## TiWGa₆ [C2/m], (010)-oriented surface, thickness t = 9.5 Å
GGA-PBE results
E_surf: 1.28 J/m^2

## B3 MgO, (110)-oriented surface, thickness t = 9.6 Å
r2SCAN+rVV10 results
remark: doubtful: it includes the strain energy of another functional's geometry
E_surf: 1.71 J/m^2
measured: MgO (Fm-3m): mean surface energy = 1 J/m² (298 K, in vacuum or inert gas)